Calculated properties

NiAgCu₂ (space group R3m, #160), (112̄0) face, 3.9 Å film; r2SCAN; E_vac − EF: 4.4 eV
YCu₂Si₂, (100)-cut slab, about 8 Å thick; HISS; E_vac − EF: 4.2 eV
Co₂Ni₂GeSi₃ (space group Fmm2, #42), (110) face, 8.8 Å film; PBEsol; E_vac − EF: 4.9 eV
CaTi₂Ga₄ (space group I4/mmm, #139), (100) face, 6.8 Å film; PBEsol; E_vac − EF: 4.5 eV